First-principles data

DFT-HSE06 gives Cd2Nb2O7 (space group I41md) a calculated band gap of 3.6 eV.
r²SCAN, against HSE06's band edges predicts that P substituting for S in Cu1 Ga1 S4 Sr1 Zn1 (space group Cc, No. 9) has a donor ionization energy of 3.02 eV, an acceptor charge transition level referenced to the VBM of 1.14 eV, an ionisation energy of the defect's deepest level with respect to the closer band edge of 1.14 eV, a photon energy at the acceptor emission maximum of 1.69 eV and a classical capture barrier of 2.17 eV.
DFT-r2SCAN gives the Nb-Au compound Nb₃Au (space group P4/nmm, No. 129) a net spin moment of 0.0 μB per atom.
DFT-r2SCAN predicts that hexagonal MnPtGa (space group P6₃/mmc, No. 194) has a density of 11.73 g/cm^3, an energy above the convex hull of competing phases of -39 meV/atom, a cohesive energy (E_coh) of 4.56 eV atom⁻¹ and a density of states at the Fermi energy of 0.30 per eV per atom.